First-principles data

## monoclinic HfO2 in P21/c, Si on Hf's site next to W on Hf's site, charge 0, C1 symmetry
RPBE at r2SCAN's lattice results
mean separation of the defect's silicon atom from 3 neighbouring oxygen atoms: 1.692 Å

## α-quartz germanium dioxide in P3₁21, Si_{Ge}-Y_{Ge} associate, charge -1, C1 symmetry
HSE06 at r2SCAN's lattice results
remark: the structure may be metastable in r2SCAN
mean separation of the defect's silicon atom from 3 neighbouring oxygen atoms: 1.618 Å

## alpha-Al2O3 in R-3c, Si on Al's site next to a vacancy of Al, charge 0, C3 symmetry
RPBE at r2SCAN's lattice results
mean separation of the defect's silicon atom from 3 neighbouring oxygen atoms: 1.767 Å